Computed values

When an ordered monolayer of the thiol C11H24S (R-SH → RS* + ½ H2, R = undecyl) on bare Au(111) (3.92 molecules per nm², 2 per cell) is calculated with BEEF-vdW on rev-vdW-DF2 geometries (remark: not checked against measurements; without the metal adatoms that real thiolates bind; without the herringbone reconstruction), the monolayer formation energy per molecule from the uncoated substrate and the vapor (negative values favorable) is -0.72 eV.
When an ordered monolayer of the sulfonic acid C6H6O3S (R-SO3H → RSO3* + H*, R = phenyl, H* on a surface anion) on clean (001) surface of monoclinic WO3 (packing density 3.69 molecules/nm², 2 per supercell) is calculated with r2SCAN+rVV10 on rev-vdW-DF2 geometries (remark: not checked against measurements; protons moved, so the layer isn't quite the equation's product), the monolayer formation energy per molecule from the uncoated substrate and the vapor (negative values favorable) is -1.69 eV.
When an ordered monolayer of the thiol C10H5F17S (R-SH → RS* + ½ H2, R = 1H,1H,2H,2H-perfluorodecyl) on bare Ag(111) surface (packing density 2.78 molecules/nm², 1 per supercell) is calculated with BEEF-vdW on rev-vdW-DF2 geometries (remark: not checked against measurements; without the metal adatoms that real thiolates bind), the monolayer formation energy per molecule from the uncoated substrate and the vapor (negative values favorable) is -1.16 eV.
We ran rev-vdW-DF2 on an ordered monolayer of the carboxylic acid C12H22O2 (R-COOH → RCOO* + ½ H2, R = undec-10-enyl) on bare Cu(111) surface (packing density 3.64 molecules/nm², 1 per supercell) (remark: not checked against measurements) and found that its monolayer formation energy per molecule from the uncoated substrate and the vapor (negative values favorable) is -1.42 eV, its areal reaction energy ΔE/A (uncoated surface and gas as reference, ΔE < 0 favorable) is -5.2 eV/nm² and its φ (uncoated substrate) is 5.07 eV.
When an ordered monolayer of the phosphonic acid C12H11O3P (R-PO(OH)2 → RPO3H* + H*, R = biphenyl-4-yl, H* on a surface anion) on alpha-phase Al2O3 with a clean exposed (0001) plane (packing density 2.56 molecules/nm², 1 per supercell) is calculated with BEEF-vdW on rev-vdW-DF2 geometries (remark: not checked against measurements; protons moved, so the layer isn't quite the equation's product; includes a rearrangement of the surface), the monolayer formation energy per molecule from the uncoated substrate and the vapor (negative values favorable) is -4.37 eV.
When an ordered monolayer of the phosphonic acid C4H11O3P (R-PO(OH)2 → RPO3H* + H*, R = butyl, H* on a surface anion) on clean Cu2O(111) surface (packing density 3.23 molecules/nm², 1 per supercell) is calculated with BEEF-vdW on rev-vdW-DF2 geometries (remark: not checked against measurements; a non-stoichiometric surface may be more stable; includes a rearrangement of the surface), the monolayer formation energy per molecule from the uncoated substrate and the vapor (negative values favorable) is -2.19 eV.
When an ordered monolayer of the thiol C11H24S (R-SH → RS* + ½ H2, R = undecyl) on bare Pt(111) (5 molecules per nm², 1 per cell) is calculated with r2SCAN+rVV10 on rev-vdW-DF2 geometries (remark: not checked against measurements), the monolayer formation energy per molecule from the uncoated substrate and the vapor (negative values favorable) is -2.43 eV and the φ (uncoated substrate) is 5.84 eV.
We ran rev-vdW-DF2 on an ordered monolayer of the phosphonic acid C6H7O3P (R-PO(OH)2 → RPO3H* + ½ H2, R = phenyl) on bare Mo(110) (3.58 molecules per nm², 1 per cell) (remark: not checked against measurements) and found that its monolayer formation energy per molecule from the uncoated substrate and the vapor (negative values favorable) is -3.02 eV, its areal reaction energy ΔE/A (uncoated surface and gas as reference, ΔE < 0 favorable) is -10.8 eV/nm² and its φ (uncoated substrate) is 4.83 eV.
When an ordered monolayer of the phosphonic acid C12H27O3P (R-PO(OH)2 → RPO3H* + ½ H2, R = dodecyl) on clean TiN(100) surface (packing density 4.48 molecules/nm², 2 per supercell) is calculated with BEEF-vdW on rev-vdW-DF2 geometries (remark: not checked against measurements), the monolayer formation energy per molecule from the uncoated substrate and the vapor (negative values favorable) is -3.36 eV and the φ (uncoated substrate) is 3.14 eV.
We ran optB88-vdW on rev-vdW-DF2 geometries on an ordered monolayer of the alkene C4H8 (Si-H* + R-CH=CH2 → Si-CH2CH2R*, R = ethyl) on Si(100)-(2×1), with one H on each dimer atom (3.38 molecules per nm², 2 per cell) (remark: not checked against measurements) and found that its monolayer formation energy per molecule from the uncoated substrate and the vapor (negative values favorable) is -1.62 eV.
We ran rev-vdW-DF2 on an ordered monolayer of the phosphonic acid C4H11O3P (R-PO(OH)2 → RPO3* + H2, R = butyl) on bare Co(0001) (3.81 molecules per nm², 1 per cell) (remark: not checked against measurements) and found that its monolayer formation energy per molecule from the uncoated substrate and the vapor (negative values favorable) is -1.19 eV, its areal reaction energy ΔE/A (uncoated surface and gas as reference, ΔE < 0 favorable) is -4.5 eV/nm² and its φ (uncoated substrate) is 5.22 eV.
When an ordered monolayer of the aminosilane C8H21NSi (O-H* + R-SiMe2(NMe2) → O-SiMe2R* + HNMe2, R = butyl) on hydroxylated α-cristobalite SiO2(101) with 4.9 OH/nm² as single silanols (packing density 2.45 molecules/nm², 2 per supercell) is calculated with rev-vdW-DF2 (remark: not checked against measurements), the monolayer formation energy per molecule from the uncoated substrate and the vapor (negative values favorable) is -1.04 eV and the areal reaction energy ΔE/A (uncoated surface and gas as reference, ΔE < 0 favorable) is -2.5 eV/nm².
We ran optB88-vdW on rev-vdW-DF2 geometries on an ordered monolayer of the thiol C11H24OS (R-SH → RS* + H*, R = 11-hydroxyundecyl, H* on a surface anion) on clean (001) surface of monoclinic HfO2 (packing density 2.53 molecules/nm², 2 per supercell) (remark: not checked against measurements; includes a rearrangement of the surface) and found that its monolayer formation energy per molecule from the uncoated substrate and the vapor (negative values favorable) is -2.79 eV.
We ran rev-vdW-DF2 on an ordered monolayer of the alcohol C8H18O (R-OH → RO* + ½ H2, R = octyl) on bare W(110) (3.54 molecules per nm², 1 per cell) (remark: not checked against measurements) and found that its monolayer formation energy per molecule from the uncoated substrate and the vapor (negative values favorable) is -2.18 eV, its areal reaction energy ΔE/A (uncoated surface and gas as reference, ΔE < 0 favorable) is -7.7 eV/nm² and its φ (uncoated substrate) is 5.06 eV.
We ran optB88-vdW on rev-vdW-DF2 geometries on an ordered monolayer of the thiol C8H18S (R-SH → RS* + H*, R = octyl, H* on a surface anion) on clean AlN(10-10) surface (packing density 2.59 molecules/nm², 2 per supercell) (remark: not checked against measurements) and found that its monolayer formation energy per molecule from the uncoated substrate and the vapor (negative values favorable) is -3.87 eV.
We ran r2SCAN+rVV10 on rev-vdW-DF2 geometries on an ordered monolayer of the alkyne C20H38 (Ge-H* + R-C≡CH → Ge-CH=CHR*, R = octadecyl) on (2×1)-reconstructed Ge(100) surface with each dimer atom capped by a single H (packing density 3.13 molecules/nm², 1 per supercell) (remark: not checked against measurements) and found that its monolayer formation energy per molecule from the uncoated substrate and the vapor (negative values favorable) is -3.51 eV.
When an ordered monolayer of the carboxylic acid C12H24O3 (R-COOH → RCOO* + ½ H2, R = 11-hydroxyundecyl) on bare Ru(0001) (5.29 molecules per nm², 1 per cell) is calculated with optB88-vdW on rev-vdW-DF2 geometries (remark: not checked against measurements), the monolayer formation energy per molecule from the uncoated substrate and the vapor (negative values favorable) is -2.64 eV.
We ran r2SCAN+rVV10 on rev-vdW-DF2 geometries on an ordered monolayer of the thiol C4H10S (R-SH → RS* + ½ H2, R = butyl) on bare Ni(111) surface (packing density 5.5 molecules/nm², 2 per supercell) (remark: not checked against measurements) and found that its monolayer formation energy per molecule from the uncoated substrate and the vapor (negative values favorable) is -2.07 eV and its φ (uncoated substrate) is 5.02 eV.
We ran BEEF-vdW on rev-vdW-DF2 geometries on an ordered monolayer of the carboxylic acid C7H6O2 (R-COOH → RCOO* + H*, R = phenyl, H* on a surface anion) on bare anatase TiO2(101) (2.58 molecules per nm², 1 per cell) (remark: not checked against measurements) and found that its monolayer formation energy per molecule from the uncoated substrate and the vapor (negative values favorable) is -1.09 eV.
When an ordered monolayer of the aminosilane C6H17NSi (O-H* + R-SiMe2(NMe2) → O-SiMe2R* + HNMe2, R = ethyl) on β-Si3N4(0001) surface with 6.0 OH/nm² and 6.0 NH/nm² (packing density 2 molecules/nm², 1 per supercell) is calculated with optB88-vdW on rev-vdW-DF2 geometries (remark: not checked against measurements), the monolayer formation energy per molecule from the uncoated substrate and the vapor (negative values favorable) is -1.21 eV.